Calculated properties

Y5ScSb6 (C2/m), neutral V_Y (site 1 of 3), 36 atoms per supercell
functional: HSE06 hybrid DFT
density of states within about 0.4 eV of the Fermi level: 0.212 states/eV per atom

CdCoC2O6 (R-3), neutral Cd_Co, relative to the pure elements, supercell of 40 atoms
functional: GGA-PBEsol
remark: doubtful
formation energy: -1.11 eV

Cs2HgF6(110) surface (Fm-3m), t_film = 9.6 Å
functional: mBEEF
work function: 7.66 eV

Ag2Cu3Al8 (Cmmm), In_Ag, 1/4 substitution
functional: GGA-PBEsol
substitution energy: 1.31 eV

TiRuO3 (R-3)
functional: GW (G0W0@r²SCAN)
computed widest gap near the Fermi level: 1.103 eV
computed gap between filled and empty levels: 1.103 eV

Ta2CoAl3 (P63/mmc), neutral O_i, 36 atoms per supercell
functional: optPBE-vdW
density of states within about 0.4 eV of the Fermi level: 0.646 states/eV per atom

Cd5HgSe4Te2 (Cm), neutral Se_Te (next to 4 Cd), relative to the pure elements, supercell of 36 atoms
functional: r2SCAN meta-GGA
formation energy: -0.45 eV

Ta6W5Ru (Immm), neutral H_i, 24 atoms per supercell
functional: GGA-PBEsol
remark: doubtful: it relaxed to a cell whose proportions differ from the given one's by over 8%
density of states within about 0.4 eV of the Fermi level: 0.486 states/eV per atom

GaAlSb2 (I-42d), (110) surface, 13.0 Å film
functional: MS0
ionization potential: 4.87 eV

FePd5Au2 (I4/mmm), Cr_Fe, 1/4 substitution
functional: r2SCAN meta-GGA
substitution energy: -0.39 eV

VMo2NbS8 (Cm)
functional: BEEF-vdW
density of states within about 0.4 eV of the Fermi level: 0.549 states/eV per atom

Ga2Te4S (C2/m)
functional: DFT-LDA
remark: doubtful: the cell and its end members may not have kept one structure
energy of mixing from Ga2Te5 and Ga2S5 in the C2/m structure: 99.30 meV/atom

ZrTi2In5(100) surface (I4/mmm), t_film = 4.3 Å
functional: DFT-LDA
remark: doubtful: it includes the strain energy of another functional's geometry
surface energy: 1.42 J/m²

Ba2PtPd3Ga4 (C222), Li_Ga (site 2 of 3), 1/12 substitution
functional: r²SCAN-L
remark: doubtful: it includes the strain energy of another functional's geometry
substitution energy: 0.21 eV

PtSSe (C2/m), 2D sheet, N = 4 layers
functional: r2SCAN meta-GGA
ionization potential: 5.50 eV

ScZrZn2(010) surface (Cmcm), t_film = 4.7 Å
functional: HSE06 hybrid DFT
computed band gap: 0.00 eV